At the transition-state theory on r2SCAN+rVV10 (no better than guessing on published processes) level, the initial uptake of WF6 with no inhibitor on bare W(110) vs. a-SiO₂ (4.1 OH/nm²) (P_prec = 10 Pa) (remark: this method missed its lab check on sticking probabilities; first steps on ideal surfaces, not a film's selectivity; one patch of a glass that a learned potential made; the slab has a lower form; this approach missed its lab check on selectivity) shows an orders of magnitude by which uptake on W(110) is faster than on SiO₂ at 250 °C of 4.8, an orders of magnitude by which uptake on W(110) is faster than on SiO₂ at 400 °C of 4.9 and an orders of magnitude by which uptake on W(110) is faster than on SiO₂ at 550 °C of 4.8.